First-principles data

rutile TiO2 codoped with 2 Ga_Ti and 1 W_Ti per 16 f.u., minimum-energy configuration among those tried, full stress relaxation, space group 42, ideal-rutile a ≤ b
functional: PBEsol on r2SCAN+rVV10 geometries
remark: not checked against measurements
average Born effective charge of W along the a axis: 8.47 e
avg. W Born effective charge (BEC, bb component): 8.47 e
mean Z*_cc(W): 8.84 e
average Born effective charge of O along the a axis: -2.94 e
avg. O Born effective charge (BEC, bb component): -2.94 e
mean Z*_cc(O): -3.54 e